First-principles data

- niobium(IV) carbide (NbC) in Fm3̄m, interstitial N, under 1 bar of N2, if no compound forms: r²SCAN (remark: not checked against measurements; the defect's cell may have distorted, which slightly raises its energy) log10 of the equilibrium concentration of dissolved N in atoms per host atom at 100 °C -53.1, log10 of the equilibrium concentration of dissolved N in atoms per host atom at 400 °C -30.8, log10 of the equilibrium concentration of dissolved N in atoms per host atom at 800 °C -20.4